Computed values

Within DFT-r2SCAN, trigonal AlRuIrO$_6$ (P-31c) is found to have an unscreened plasma frequency of 1.70 eV, a √⟨v_F²⟩ of 1.70 ×10⁵ m/s, a resistivity–mean free path product (ρλ) of 31.6 ×10⁻¹⁶ Ω m², a ħω_p,min of 1.68 eV, a maximum plasma frequency of 1.73 eV and a resistivity scaling figure of merit ρλ for the best axis of 30.9 ×10⁻¹⁶ Ω m².
monoclinic Ca$_2$Ru$_2$B$_2$C (C2/m) was studied in DFT-r2SCAN, where its unscreened plasma frequency equals 3.15 eV, its √⟨v_F²⟩ equals 3.14 ×10⁵ m/s, its resistivity–mean free path product (ρλ) equals 18.7 ×10⁻¹⁶ Ω m², its ħω_p,min equals 1.64 eV, its maximum plasma frequency equals 3.73 eV and its resistivity scaling figure of merit ρλ for the best axis equals 13.6 ×10⁻¹⁶ Ω m².
Within DFT-r2SCAN, orthorhombic yttrium (Fmm2) is found to have an unscreened plasma frequency of 2.31 eV, a √⟨v_F²⟩ of 2.45 ×10⁵ m/s, a resistivity–mean free path product (ρλ) of 25.1 ×10⁻¹⁶ Ω m², a ħω_p,min of 0.57 eV, a maximum plasma frequency of 2.94 eV and a resistivity scaling figure of merit ρλ for the best axis of 15.5 ×10⁻¹⁶ Ω m².
Within DFT-r2SCAN, orthorhombic BaSr$_2$Al$_2$Sn$_2$ (Immm) is found to have an unscreened plasma frequency of 2.19 eV, a √⟨v_F²⟩ of 4.48 ×10⁵ m/s, a resistivity–mean free path product (ρλ) of 48.0 ×10⁻¹⁶ Ω m², a ħω_p,min of 0.79 eV, a maximum plasma frequency of 2.81 eV and a resistivity scaling figure of merit ρλ for the best axis of 28.3 ×10⁻¹⁶ Ω m².
Within DFT-r2SCAN, Ca2PtAg (Fm-3m) is found to have an unscreened plasma frequency of 5.28 eV, a √⟨v_F²⟩ of 6.45 ×10⁵ m/s and a resistivity–mean free path product (ρλ) of 13.0 ×10⁻¹⁶ Ω m².
Within DFT-r2SCAN, Chevrel phase TbMo$_6$Se$_8$ is found to have an unscreened plasma frequency of 1.24 eV, a √⟨v_F²⟩ of 1.51 ×10⁵ m/s, a resistivity–mean free path product (ρλ) of 51.7 ×10⁻¹⁶ Ω m², a ħω_p,min of 0.86 eV, a maximum plasma frequency of 1.77 eV and a resistivity scaling figure of merit ρλ for the best axis of 25.8 ×10⁻¹⁶ Ω m².
orthorhombic SrPt$_2$Zn$_5$ (Immm) was studied in DFT-r2SCAN, where its unscreened plasma frequency equals 5.26 eV, its √⟨v_F²⟩ equals 6.81 ×10⁵ m/s, its resistivity–mean free path product (ρλ) equals 13.0 ×10⁻¹⁶ Ω m², its ħω_p,min equals 5.01 eV, its maximum plasma frequency equals 5.60 eV and its resistivity scaling figure of merit ρλ for the best axis equals 11.5 ×10⁻¹⁶ Ω m².
orthorhombic TaAl$_2$ (Cmcm) was studied in DFT-r2SCAN, where its unscreened plasma frequency equals 4.39 eV, its √⟨v_F²⟩ equals 6.59 ×10⁵ m/s, its resistivity–mean free path product (ρλ) equals 17.9 ×10⁻¹⁶ Ω m², its ħω_p,min equals 3.55 eV, its maximum plasma frequency equals 5.52 eV and its resistivity scaling figure of merit ρλ for the best axis equals 11.6 ×10⁻¹⁶ Ω m².
Sc2Zr2BiAs (I4mm) was studied in DFT-r2SCAN, where its unscreened plasma frequency equals 3.21 eV, its √⟨v_F²⟩ equals 2.91 ×10⁵ m/s, its resistivity–mean free path product (ρλ) equals 15.7 ×10⁻¹⁶ Ω m², its ħω_p,min equals 2.29 eV, its maximum plasma frequency equals 3.58 eV and its resistivity scaling figure of merit ρλ for the best axis equals 12.4 ×10⁻¹⁶ Ω m².
YAgAu2Ga2 (P-3m1) was studied in DFT-r2SCAN, where its unscreened plasma frequency equals 5.88 eV, its √⟨v_F²⟩ equals 7.59 ×10⁵ m/s, its resistivity–mean free path product (ρλ) equals 11.4 ×10⁻¹⁶ Ω m², its ħω_p,min equals 5.32 eV, its maximum plasma frequency equals 6.15 eV and its resistivity scaling figure of merit ρλ for the best axis equals 10.9 ×10⁻¹⁶ Ω m².
Within DFT-r2SCAN, rhombohedral Ag$_4$InF$_8$ (R-3m) is found to have an unscreened plasma frequency of 0.75 eV, a √⟨v_F²⟩ of 0.86 ×10⁵ m/s, a resistivity–mean free path product (ρλ) of 84.8 ×10⁻¹⁶ Ω m², a ħω_p,min of 0.09 eV, a maximum plasma frequency of 0.91 eV and a resistivity scaling figure of merit ρλ for the best axis of 57.0 ×10⁻¹⁶ Ω m².
Within DFT-r2SCAN, orthorhombic Mg$_3$RuGa$_2$ (Immm) is found to have an unscreened plasma frequency of 4.81 eV, a √⟨v_F²⟩ of 6.65 ×10⁵ m/s, a resistivity–mean free path product (ρλ) of 15.4 ×10⁻¹⁶ Ω m², a ħω_p,min of 3.75 eV, a maximum plasma frequency of 6.02 eV and a resistivity scaling figure of merit ρλ for the best axis of 10.5 ×10⁻¹⁶ Ω m².
Within DFT-r2SCAN, tetragonal SrMg$_9$Al$_2$ (I4$_1$/amd) is found to have an unscreened plasma frequency of 3.30 eV, a √⟨v_F²⟩ of 4.33 ×10⁵ m/s, a resistivity–mean free path product (ρλ) of 21.3 ×10⁻¹⁶ Ω m², a ħω_p,min of 3.08 eV, a maximum plasma frequency of 3.70 eV and a resistivity scaling figure of merit ρλ for the best axis of 18.5 ×10⁻¹⁶ Ω m².
Within DFT-r2SCAN, CaPdSn4 (P21/m) is found to have an unscreened plasma frequency of 4.47 eV, a √⟨v_F²⟩ of 6.55 ×10⁵ m/s, a resistivity–mean free path product (ρλ) of 17.6 ×10⁻¹⁶ Ω m², a ħω_p,min of 3.95 eV, a maximum plasma frequency of 4.83 eV and a resistivity scaling figure of merit ρλ for the best axis of 14.7 ×10⁻¹⁶ Ω m².
orthorhombic Ba$_3$AuAl$_4$ (Pmmn) was studied in DFT-r2SCAN, where its unscreened plasma frequency equals 2.09 eV, its √⟨v_F²⟩ equals 3.85 ×10⁵ m/s, its resistivity–mean free path product (ρλ) equals 49.9 ×10⁻¹⁶ Ω m², its ħω_p,min equals 0.73 eV, its maximum plasma frequency equals 3.01 eV and its resistivity scaling figure of merit ρλ for the best axis equals 30.3 ×10⁻¹⁶ Ω m².
Within DFT-r2SCAN, Si7C (P-43m) is found to have an unscreened plasma frequency of 0.67 eV, a √⟨v_F²⟩ of 3.39 ×10⁵ m/s and a resistivity–mean free path product (ρλ) of 416 ×10⁻¹⁶ Ω m².
Ba4Ru3O10 (I4/mmm) was studied in DFT-r2SCAN, where its unscreened plasma frequency equals 2.88 eV, its √⟨v_F²⟩ equals 4.78 ×10⁵ m/s, its resistivity–mean free path product (ρλ) equals 29.0 ×10⁻¹⁶ Ω m², its ħω_p,min equals 0.38 eV, its maximum plasma frequency equals 3.52 eV and its resistivity scaling figure of merit ρλ for the best axis equals 19.5 ×10⁻¹⁶ Ω m².
Within DFT-r2SCAN, orthorhombic Mg$_3$Hf$_2$In$_3$ (Pmmm) is found to have an unscreened plasma frequency of 4.45 eV, a √⟨v_F²⟩ of 6.74 ×10⁵ m/s, a resistivity–mean free path product (ρλ) of 18.1 ×10⁻¹⁶ Ω m², a ħω_p,min of 4.33 eV, a maximum plasma frequency of 4.59 eV and a resistivity scaling figure of merit ρλ for the best axis of 15.5 ×10⁻¹⁶ Ω m².
Within DFT-r2SCAN, trigonal Ni$_2$BeSi$_2$ (P-3m1) is found to have an unscreened plasma frequency of 5.27 eV, a √⟨v_F²⟩ of 7.46 ×10⁵ m/s, a resistivity–mean free path product (ρλ) of 13.5 ×10⁻¹⁶ Ω m², a ħω_p,min of 5.21 eV, a maximum plasma frequency of 5.38 eV and a resistivity scaling figure of merit ρλ for the best axis of 12.6 ×10⁻¹⁶ Ω m².
Within DFT-r2SCAN, rhombohedral SrLa$_2$Zn$_9$ (R-3m) is found to have an unscreened plasma frequency of 4.30 eV, a √⟨v_F²⟩ of 5.29 ×10⁵ m/s, a resistivity–mean free path product (ρλ) of 14.7 ×10⁻¹⁶ Ω m², a ħω_p,min of 4.24 eV, a maximum plasma frequency of 4.41 eV and a resistivity scaling figure of merit ρλ for the best axis of 13.9 ×10⁻¹⁶ Ω m².
tetragonal BaAgAu$_2$Zn (I-4m2) was studied in DFT-r2SCAN, where its unscreened plasma frequency equals 4.92 eV, its √⟨v_F²⟩ equals 6.76 ×10⁵ m/s, its resistivity–mean free path product (ρλ) equals 15.6 ×10⁻¹⁶ Ω m², its ħω_p,min equals 4.90 eV, its maximum plasma frequency equals 4.97 eV and its resistivity scaling figure of merit ρλ for the best axis equals 15.3 ×10⁻¹⁶ Ω m².
Within DFT-r2SCAN, rhombohedral hafnium tin carbide (R-3m) is found to have an unscreened plasma frequency of 5.32 eV, a √⟨v_F²⟩ of 6.54 ×10⁵ m/s, a resistivity–mean free path product (ρλ) of 12.3 ×10⁻¹⁶ Ω m², a ħω_p,min of 3.20 eV, a maximum plasma frequency of 6.11 eV and a resistivity scaling figure of merit ρλ for the best axis of 9.49 ×10⁻¹⁶ Ω m².
rhombohedral Sc$_2$In$_2$S (R-3m) was studied in DFT-r2SCAN, where its unscreened plasma frequency equals 4.43 eV, its √⟨v_F²⟩ equals 5.60 ×10⁵ m/s, its resistivity–mean free path product (ρλ) equals 15.0 ×10⁻¹⁶ Ω m², its ħω_p,min equals 3.17 eV, its maximum plasma frequency equals 4.94 eV and its resistivity scaling figure of merit ρλ for the best axis equals 12.6 ×10⁻¹⁶ Ω m².
Within DFT-r2SCAN, monoclinic Zr$_4$TiBi (C2/c) is found to have an unscreened plasma frequency of 1.90 eV, a √⟨v_F²⟩ of 1.79 ×10⁵ m/s, a resistivity–mean free path product (ρλ) of 26.3 ×10⁻¹⁶ Ω m², a ħω_p,min of 1.43 eV, a maximum plasma frequency of 2.21 eV and a resistivity scaling figure of merit ρλ for the best axis of 19.9 ×10⁻¹⁶ Ω m².